Calculated properties

- process e⁻ + NbO<sub>2</sub>(OH) → NbO<sub>2</sub> + OH⁻ (dissociative attachment, gas phase): PBE0-D3(BJ)//ωB97X-D3(BJ) (remark: not checked against measurements) thermochemical threshold E<sub>th</sub>(0 K) 3.23 eV